Calculated properties

Q: What does PET-OMat-S (machine-learned potential) give for IrCo$_{2}$Ni in No. 156 (+0.5% uniaxial strain parallel to [1$\bar{1}$00])?
A: The V/N is 12.1 Å³/atom.

Q: What does GGA-PBE give for WTaAg2 in Imm2 (at 3 GPa)?
A: The DOS within ~0.2 eV of E$_{F}$ is 0.938 states/eV per atom and the ⟨v$_{F}$⟩ is 2.758 10⁵ m/s.

Task: estimate the GGA-PBE result for In3GaN4 in P-43m (remark: doubtful).
Answer: isotropic shear modulus μ (Hill approximation) 57.72 GPa, isotropic Young's modulus in the Voigt–Reuss–Hill (VRH) scheme 151.0 GPa, stiffness matrix element C11 174.7 GPa, stiffness matrix element C12 109.5 GPa, stiffness matrix element C44 84.58 GPa and Poisson's ratio (Hill) 0.308

Q: What does GGA-PBEsol give for bcc molybdenum?
A: The Poisson's ratio (Hill) is 0.305, the polycrystalline longitudinal elastic wave velocity v$_{l}$ is 6.538 km/s, the transverse acoustic velocity v$_{T}$ in polycrystalline form is 3.460 km/s and the Θ$_{D}$ (elastic) is 463.0 K.
Measurements on Mo (Im-3m) find a Poisson's ratio of 0.293 (fiber), a longitudinal speed of sound of 6.3 km/s, a transverse speed of sound of 3350 m/s, or 3.35 km/s (298 K) and a Debye temperature of 380 K (bcc, mean value).